an optimally tuned hybrid (PBE-based) predicts that PtGe3O8 (C2/c) has a tuned SR EXX fraction of 24.1 % and a position variance ⟨r²⟩ − ⟨r⟩² of the tuning Wannier function of 0.85 Å².